Simulation summary

Crystal & System & Method & Remark & Log10 of the equilibrium fractional coverage by the intact molecule, ignoring reactions (400 °C) \\
\hline
dried a-SiO$_2$ substrate with strained Si exposed at the surface and free OH at 1.4 groups/nm² & MoO2Cl2 adsorbed on a full inhibitor layer of aniline (bound by aniline → C6H6N* + H*; 1.4 per nm²), 1.45 nm² supercell, gas pressure 10 Pa & transition-state theory on rev-vdW-DF2//r2SCAN+rVV10 & not checked against measurements; one patch of a glass that a learned potential made; the slab has a lower form; with estimated vibrations & -10.4 \\